First-principles data

Compound	Symmetry	System	Theory	Result
SbSeBr	P63mc, #186	same cell size and shape as SbSeCl	HSE06+D3	mean nearest-neighbour (NN) spacing 2.824 Å; mean bond length between the Br site and its 3 nearest neighbours 2.975 Å
V8W	I4/mmm, #139	-	HSE	mean atomic volume 13.4 A^3/atom
C16H28CuN2O2	C2/c	-1.5% biaxial strain in the (100) plane	vdW-DF-cx	net magnetization 0.02 μ_B/atom
C10H10Fe	P21/c, #14	3 GPa	r²SCAN	theoretical Eg^dir 3.110 eV
AlSiTe3	C2/m, #12	-	r2SCAN+D3(BJ)	ρ_calc 4.995 g/cm³; mean nearest-neighbour (NN) spacing 2.527 Å; cell length a 6.844 Å; b-axis length 11.86 Å; c 7.521 Å; angle between the a and c axes of the conventional cell 107.5 degrees
In4Al2P5As	P3m1, #156	(0001)-plane biaxial strain: +0.8%	r²SCAN	orientationally averaged effective hole mass (harmonic average) 0.263 m0; strain energy 1.466 meV per atom; mean in-plane normal stress in the tension-positive convention 1.212 GPa
C7H4BrNO	P21, #4	4 GPa	HSE06+D3	theoretical band gap 3.39 eV
In4GeP2Te	I-42m, #121	-	r²SCAN	Debye temperature ΘD from the average sound velocity 245.1 K